hexagonal SrNiO3, P = 6 GPa / rev-vdW-DF2 / mean electron effective mass 1.16 m_e
wurtzite MgS (P63mc), started as wurtzite / vdW-DF3-opt2 / energy relative to the P3m1 structure -5.43 meV/atom
orthorhombic NbMoNi2Co4 (Cmmm, no. 65), in the NbMoIr2Co4 lattice / GGA-PBEsol (remark: doubtful: the average over energy may be far from the value at the Fermi level itself, and can even change the other way) / density of states within about 0.2 eV of the Fermi level 0.826 states/eV per atom
orthorhombic ZrPdAl (Imma, no. 74) / PET-MAD-S 1.6 (machine-learned potential) / bulk modulus 140 GPa
monoclinic PbLaAgSe3 (P21/m, no. 11) / PET-MAD-S 1.6 (machine-learned potential) (remark: without LO-TO splitting) / highest zone-center phonon frequency 163 cm-1
hexagonal ordered Hf2In0.5Ga0.5N (P-6m2, no. 187) / MS1 (remark: doubtful: it includes the strain energy of another functional's geometry) / formation energy -1.11 eV/atom
orthorhombic ordered Li0.5Na0.5BiTe2 (Cmmm, no. 65) / r²SCAN / volume 30.8 Å³/atom
tetragonal Fe2Co5Ni (I4/mmm, no. 139) / PET-OMat-S (machine-learned potential) / bulk modulus 177 GPa